Nb2MoRh (101) (No. 123), top layer half a layer of Mo, then Nb | r2SCAN | surface energy 2.52 J/m²
RbReO4 (I41/a), (101) surface, ending in O over O, Re and O | r2SCAN | surface energy 0.26 J/m²